Computed values

When Ca2MnN2 in C2/m is calculated with r²SCAN, the conduction-band density-of-states effective mass is 3.6 m0, the N_c at 300 K is 1.7e+20 per cm³, the spacing of the two lowest conduction bands in the spin channel of the CBM is 0.00 eV, the hole mass is 0.80 m0, the m_h* (DOS) is 5.7 m0 and the 300 K effective density of valence-band states N_V is 3.4e+20 per cm³.
We ran r²SCAN on Ba4Au3Sn in Pmm2 and found that its volume is 35.3 Å³/atom.
When Ca2AgN in R3m is calculated with r²SCAN, the imaginary part of the interband dielectric function at 0.5 eV is 20, the imaginary part of the interband dielectric function at 0.75 eV is 36, the imaginary part of the interband dielectric function at 1 eV is 39, the imaginary part of the interband dielectric function at 1.25 eV is 13, the imaginary part of the interband dielectric function at 1.5 eV is 5.8 and the imaginary part of the interband dielectric function at 2 eV is 5.6.
When CsAmSe₂ in P6₃/mmc is calculated with HSE, the calculated direct band gap is 1.60 eV.
We ran r²SCAN on La₂CoC₄ in Ibam and found that its magnetization M is 0.10 μB/atom.
When CaPd₂Sn in R-3m is calculated with r²SCAN, the V_zz(Ca) is -2.99 ×10²¹ V/m², the electric field gradient asymmetry η at the calcium nucleus is 0.00, the Ca NQCC (absolute value) is 2.95 MHz, the max. NQR freq. (Ca) is 0.631 MHz, the V_zz(Pd) is 8.80 ×10²¹ V/m² and the electric field gradient asymmetry η at the palladium nucleus is 0.00.
We ran r²SCAN on EuPt₄Ge₁₂ in Im-3 and found that its log-log slope of magnetic moment versus volume is 0.03 and its bulk modulus under hydrostatic loading is 114 GPa.
We ran r²SCAN on Rh2S3 in R-3c and found that its electron effective mass is 1.30 m0.